Computed values

| compound | space group | system | method | remark | result |
|---|---|---|---|---|---|
| schuetteite (Hg3SO6) | P3_121, #152 | -1.2% biaxial strain in the (0001) plane | r2SCAN+D3(BJ) | - | direction-averaged hole mass m_h (harmonic mean) 1.572 m_0; total energy per atom referenced to zero strain 2.681 meV atom⁻¹; average in-plane stress (tensile positive) -2.261 GPa |
| BaGaBO3F2 | P6_3/m, #176 | - | PBEsol | - | direction-averaged hole mass m_h (harmonic mean) 2.737 m_0 |
| cubic antiperovskite Ca3NSb | - | - | LDA | doubtful: the gap is so narrow that the bands may be inverted | direction-averaged hole mass m_h (harmonic mean) 0.130 m_0 |
| GaBNP | P-6m2, #187 | -0.5% biaxial strain in the (0001) plane | r2SCAN+rVV10 | - | direction-averaged hole mass m_h (harmonic mean) 0.254 m_0 |
| CuGaSiO4 | Cc, #9 | +1% biaxial strain in the (001) plane | r2SCAN+D4 | doubtful | direction-averaged hole mass m_h (harmonic mean) 5.317 m_0 |
| ordered Si2.5Ge0.5N4 | Pm, #6 | - | AM05 | - | direction-averaged hole mass m_h (harmonic mean) 1.024 m_0 |
| Zr3Cl4F2 | - | ultrathin sheet, -0.75% uniaxial strain in its plane, at right angles to a shortest lattice vector | PBEsol | - | direction-averaged hole mass m_h (harmonic mean) 0.488 m_0; total energy per atom referenced to zero strain 0.601 meV atom⁻¹; 2D uniaxial stress σ (positive in tension) -0.703 N/m |
| CaMgCl4 | C2/m, #12 | C2/m order with 50% unlike pairs | r2SCAN+rVV10 | - | direction-averaged hole mass m_h (harmonic mean) 1.359 m_0; energy relative to the ordered P-3m1 structure -10.58 meV atom⁻¹ |